Simulation summary

compound  space group  theory  wavenumber of the lowest-lying optical phonon at the Brillouin zone centre (negative if imaginary) [1/cm]
LaZr2Sn  Cmcm  GGA-PBEsol  46.49
MoPd2Si3 (molybdenum palladium silicide)  Pmc2_1  PET-OMAD-S (machine-learned potential)  103.9
Ga5P4Sb  I-4  GGA-PBEsol  89.85
ZnV2O6 (zinc metavanadate)  Amm2  MACE-MPA-0 (machine-learned potential)  70.43
LiScI4  C2/m  rVV10  51.80
Zn2HfO4 (zinc hafnium oxide)  Pbam  SevenNet-0 (machine-learned potential)  49.32
Y3PdZn3Si2 (yttrium palladium zinc silicide)  P-62m  PET-OMat-S (machine-learned potential)  109.0
Ru2GeSi  Fm-3m  GGA-PBEsol  189.5